Computed values

crystal  symmetry  experiment  method  remark  result
PdSO4  Cc  -  r²SCAN+rVV10  -  bulk over shear modulus 1.37; longitudinal sound speed 4.11 km/s; transverse sound speed 2.50 km/s; mean sound speed 2.76 km/s; Debye temperature 345 K; minimum lattice thermal conductivity 0.89 W/(m K)
YbMn2Si2  I4/mmm  -  r²SCAN  -  electrons per atom (filled shells, Yb 5d) 2.1; band centre from the Fermi level (filled shells, Yb 5d) -4.00 eV; electrons per atom (filled shells, Yb 4f) 13.7; band centre from the Fermi level (filled shells, Yb 4f) -0.38 eV; electrons per atom (filled shells, Mn 3d) 5.7; band centre from the Fermi level (filled shells, Mn 3d) -3.05 eV
YNi2Sn2  C2/m  -  r²SCAN  -  mean Bader charge (Y) 1.73 e; mean Bader charge (Ni) -0.69 e; mean Bader charge (Sn) -0.18 e
ZnO  P3m1  ZnO (P63mc): hole mass 0.59 m_e (in the basal plane, polaron mass); ZnO (phase not stated): hole mass 0.59 m_e (along c, 1.6 K, magnetoreflection)  r²SCAN  -  hole mass (in the ab plane) 1.7 m_e; hole mass (along c) 3.6 m_e
Mo2EuKO8  P-1  -  r²SCAN  -  mean electron effective mass 45.00 m_e
La3O3S  R-3  -  r²SCAN shifted to the HSE06 gap  -  refractive index at 589 nm (across c) 1.99; refractive index at 589 nm (along c) 2.34
MgGaAs  Cmcm  -  r²SCAN  -  elastic constant (C44) 38.2 GPa; elastic constant (C55) 14.8 GPa; elastic constant (C66) 50.0 GPa
ZrInNiS3  P21/m  -  r²SCAN  -  field gradient Vzz (Ni) 3.58 ×10²¹ V/m²; field gradient's asymmetry (Ni) 0.83; quadrupole coupling size (Ni) 14.0 MHz; highest NQR line (Ni) 7.77 MHz; field gradient Vzz (In) 2.16 ×10²¹ V/m²; field gradient's asymmetry (In) 0.89
Mo6WTa2  C2/m  -  r²SCAN  -  states at the Fermi level per eV per atom of its element (Ta 5d) 0.42; states at the Fermi level per eV per atom of its element (W 5d) 0.30; states at the Fermi level per eV per atom of its element (Mo 4d) 0.38
Mn2ZrGeC  Cmcm  -  r²SCAN  -  volume 13.8 Å³/atom
W3Mo8  C2/m  -  r²SCAN  -  volume 15.7 Å³/atom
La3Sc2Ga3O12  Ia-3d  -  r²SCAN  -  volume 13.3 Å³/atom
TaV2Mo  P4/mmm  -  r²SCAN  -  formation energy -0.06 eV/atom
PaBiS4  C2/m  -  r²SCAN+rVV10  -  hole mass (at 15° from c) 0.44 m_e; hole mass (along b) 0.70 m_e; hole mass (at 15° from the normal to the bc plane) 2.0 m_e
Al3Au4Sc2  Cmce  -  r²SCAN  -  colour CIELAB (L*) 76; colour CIELAB (a*) 2; colour CIELAB (b*) 7; colour CIELAB (C*) 8
Ir9Sc2Y  R-3m  -  r²SCAN  -  colour CIELAB (L*) 84; colour CIELAB (a*) 0.00; colour CIELAB (b*) 1; colour CIELAB (C*) 1
CeCs4F7  C2/m  -  r²SCAN+U  -  electrons per atom (filled shells, F 2p) 5.7; band centre from the valence band top (filled shells, F 2p) -4.78 eV
Ta3Nb3Ir2  R32  -  r²SCAN  -  volume 17.0 Å³/atom
KRuH2Cl8  P-1  -  r²SCAN+rVV10  -  formation energy -0.97 eV/atom
Zn3La2Ge  Fmmm  -  r²SCAN  -  field gradient Vzz (Ge) -2.59 ×10²¹ V/m²; field gradient's asymmetry (Ge) 0.11; quadrupole coupling size (Ge) 12.3 MHz; highest NQR line (Ge) 2.05 MHz
Bi2ZnK2Rb2  R-3m  -  r²SCAN shifted to the HSE06 gap + SOC  -  refractive index at 589 nm (across c) 2.73; refractive index at 589 nm (along c) 3.64
double perovskite TaLuCa2O6  -  -  r²SCAN  -  volume 12.8 Å³/atom
Pd2TbSi2  I4/mmm  -  r²SCAN  -  field gradient Vzz (Pd) 1.12 ×10²¹ V/m²; field gradient's asymmetry (Pd) 0.00; quadrupole coupling size (Pd) 17.9 MHz; highest NQR line (Pd) 5.38 MHz; field gradient Vzz (Si) 0.73 ×10²¹ V/m²; field gradient's asymmetry (Si) 0.00
NiK6Si2O8  P-1  -  r²SCAN+U  -  net magnetic moment 0.00 μB/atom
Sn2AgTeSe3  R-3m  -  r²SCAN+rVV10  metallic, and in good metals electrons carry most of the heat  bulk over shear modulus 6.30; longitudinal sound speed 3.20 km/s; transverse sound speed 1.16 km/s; mean sound speed 1.32 km/s; Debye temperature 130 K; minimum lattice thermal conductivity 0.34 W/(m K)
Cr2KCs3Br9  P-3m1  -  r²SCAN+U+rVV10  -  volume 32.9 Å³/atom
C16H12NiO12  P-1  -  r²SCAN+rVV10  -  mean electron effective mass 3.10 m_e
NbNiPd  Pmmn  -  r²SCAN  -  unscreened plasma energy of free electrons 5.27 eV; least unscreened plasma energy over polarisations 3.47 eV; lowest plasmon 11.67 eV; sunlight absorbed by an opaque piece 41 %; daylight through a 10 nm film 17 %; width of hyperbolic range 0.00 eV
KB3H8  Cmcm  -  r²SCAN  -  mean Bader basin volume (K) 21.4 Å³; mean Bader basin volume (B) 4.6 Å³; mean Bader basin volume (H) 10.1 Å³
ZnCu2Rb3F9  P-3m1  -  r²SCAN  -  site moments (Cu) 0.76 μB
SnNiRh2  I4/mmm  SnNiRh2 (phase not stated): saturation moment per atom 0.15 μB (4.2 K, in 66 kOe)  r²SCAN  -  magnetisation 0.30 T; spin polarisation at Fermi level -51 %
ScPdAuIn  F-43m  -  r²SCAN  -  reflectance (450 nm) 34 %; reflectance (550 nm) 41 %; reflectance (633 nm) 63 %; reflectance (650 nm) 66 %